DFT results

tetragonal Hf₂N₂S in I4/mmm, tetragonal was studied in SG4, where its elastic stiffness c13 equals 107.1 GPa, its elastic stiffness c33 equals 254.8 GPa, its elastic stiffness c44 equals 7.57 GPa and its Hill-averaged Poisson ratio equals 0.399. Within PBEsol, tetragonal NiSiP₂ in P4̄m2, tetragonal is found to have an elastic stiffness c13 of 107.7 GPa, an elastic stiffness c33 of 194.1 GPa, an elastic stiffness c44 of 50.82 GPa, an isotropically averaged Drude plasma energy of 4.404 eV, a free-carrier plasma energy in the ab plane of 4.642 eV and a bare c-axis plasma frequency ωp,c of 3.884 eV. Within PBEsol, rhombohedral Pb₂HfSnO₆ in R3, rhombohedral is found to have an elastic stiffness c13 of 23.42 GPa, an elastic stiffness c33 of 15.60 GPa, an elastic stiffness c44 of 16.80 GPa, a Hill-averaged Poisson ratio of 0.251, a polycrystalline longitudinal elastic wave velocity vl of 2.886 km/s and a transverse wave speed cT in a polycrystalline solid of 1.665 km/s. Within LDA, tetragonal CdGa₂SiAs₄ in I4̄2m, tetragonal is found to have an elastic stiffness c13 of 53.98 GPa, an elastic stiffness c33 of 104.7 GPa, an elastic stiffness c44 of 52.68 GPa, a Hill-averaged Poisson ratio of 0.263, a polycrystalline longitudinal elastic wave velocity vl of 4.874 km/s and a transverse wave speed cT in a polycrystalline solid of 2.763 km/s. tetragonal TaNbMoAl in P4mm, tetragonal was studied in PBEsol, where its elastic stiffness c13 equals 151.6 GPa, its elastic stiffness c33 equals 262.6 GPa, its elastic stiffness c44 equals 93.16 GPa, its isotropically averaged Drude plasma energy equals 4.112 eV, its free-carrier plasma energy in the ab plane equals 4.409 eV and its bare c-axis plasma frequency ωp,c equals 3.442 eV. Hf2ZrIn in P4/mmm was studied in PBEsol, where its elastic stiffness c13 equals 92.49 GPa, its elastic stiffness c33 equals 128.2 GPa, its elastic stiffness c44 equals 73.00 GPa, its Hill-averaged Poisson ratio equals 0.303, its polycrystalline longitudinal elastic wave velocity vl equals 3.967 km/s and its transverse wave speed cT in a polycrystalline solid equals 2.107 km/s. tetragonal CuAl₃P₂Se₂ in P4̄m2, tetragonal was studied in LDA, where its elastic stiffness c13 equals 68.04 GPa, its elastic stiffness c33 equals 116.4 GPa, its elastic stiffness c44 equals 48.17 GPa, its Hill-averaged Poisson ratio equals 0.308, its polycrystalline longitudinal elastic wave velocity vl equals 6.035 km/s and its transverse wave speed cT in a polycrystalline solid equals 3.178 km/s. LiZnP in P63mc was studied in PBEsol, where its elastic stiffness c13 equals 24.54 GPa, its elastic stiffness c33 equals 135.9 GPa, its elastic stiffness c44 equals 47.42 GPa, its Hill-averaged Poisson ratio equals 0.227, its polycrystalline longitudinal elastic wave velocity vl equals 5.894 km/s and its transverse wave speed cT in a polycrystalline solid equals 3.502 km/s. Within PBEsol, rhombohedral CsInI₂ in R3̄m, rhombohedral is found to have an elastic stiffness c13 of 12.51 GPa, an elastic stiffness c33 of 17.71 GPa, an elastic stiffness c44 of 11.00 GPa, a Hill-averaged Poisson ratio of 0.329, a polycrystalline longitudinal elastic wave velocity vl of 2.176 km/s and a transverse wave speed cT in a polycrystalline solid of 1.098 km/s. Within PBEsol, Tl2Se5 in I4/m is found to have an elastic stiffness c13 of 11.12 GPa, an elastic stiffness c33 of 63.01 GPa, an elastic stiffness c44 of 6.34 GPa, a Hill-averaged Poisson ratio of 0.252, a polycrystalline longitudinal elastic wave velocity vl of 2.301 km/s and a transverse wave speed cT in a polycrystalline solid of 1.326 km/s. Within PBEsol, tetragonal Cd₂BeS₂Te in I4̄m2, tetragonal is found to have an elastic stiffness c13 of 52.44 GPa, an elastic stiffness c33 of 83.87 GPa, an elastic stiffness c44 of 15.08 GPa, a Hill-averaged Poisson ratio of 0.369, a polycrystalline longitudinal elastic wave velocity vl of 4.113 km/s and a transverse wave speed cT in a polycrystalline solid of 1.873 km/s. rhombohedral V₂GaC in R3̄m, rhombohedral was studied in PBEsol, where its elastic stiffness c13 equals 110.8 GPa, its elastic stiffness c33 equals 319.7 GPa, its elastic stiffness c44 equals 72.15 GPa, its isotropically averaged Drude plasma energy equals 4.052 eV, its free-carrier plasma energy in the ab plane equals 4.010 eV and its bare c-axis plasma frequency ωp,c equals 4.135 eV.